Q: What does HSE06 hybrid DFT give for Re replacing Si in beta-Si3N4 (charge +2, spin 1/2, about Cs symmetry, nucleus: Si with 4 N at 1.70 to 1.80 Å, 3.09 Å from the atom with the most spin, mean of 2 alike) (remark: the isotropic part lacks core polarization)?
A: The smallest-magnitude principal value of the ²⁹Si hyperfine tensor is -22.1 MHz, the median-magnitude eigenvalue of A(²⁹Si) is -22.3 MHz and the largest-magnitude principal component of A(²⁹Si) is -27.8 MHz.

Q: What does HSE06 hybrid DFT give for a Mg–B defect pair (Mg_Si–B_C) in 4H-SiC [#186] (4H polytype, charge 0, spin 1/2, on the hexagonal site of Si and the quasi-cubic site of C, about C1 symmetry, nucleus: Si with 4 C at 1.86 to 1.88 Å, 1.86 Å from the atom with the most spin) (remark: this charge is never the stable one; the isotropic part lacks core polarization)?
A: The smallest-magnitude principal value of the ²⁹Si hyperfine tensor is 24.0 MHz, the median-magnitude eigenvalue of A(²⁹Si) is 24.5 MHz and the largest-magnitude principal component of A(²⁹Si) is 25.9 MHz.

Task: estimate the HSE06 hybrid DFT result for a Bi-vacancy complex (v_Si–Bi_Si) in diamond cubic Si (charge -1, spin 1, about C3v symmetry, nucleus: Si with 3 Si at 2.34 to 2.36 Å, with the most spin, mean of 3 alike) (remark: the isotropic part lacks core polarization).
Answer: smallest-magnitude principal value of the ²⁹Si hyperfine tensor -149 MHz, median-magnitude eigenvalue of A(²⁹Si) -149 MHz and largest-magnitude principal component of A(²⁹Si) -205 MHz

Q: What does HSE06 hybrid DFT give for Y replacing Si in zinc-blende Si0.5Ge0.5 (an ordered alloy, charge 0, spin 1/2, about Cs symmetry, nucleus: Si with 4 Ge at 2.39 to 2.42 Å and 1 Y at 3.33 Å, 2.39 Å from the atom with the most spin) (remark: sensitive to the k-mesh; the isotropic part lacks core polarization)?
A: The smallest-magnitude principal value of the ²⁹Si hyperfine tensor is -8.64 MHz, the median-magnitude eigenvalue of A(²⁹Si) is -10.7 MHz and the largest-magnitude principal component of A(²⁹Si) is -15.9 MHz.